crystal	symmetry	method	remark	heat of formation [eV/atom]
NiAuPd<sub>3</sub>Ga intermetallic	#187	AM05	doubtful: it includes the strain energy of another functional's geometry	-0.17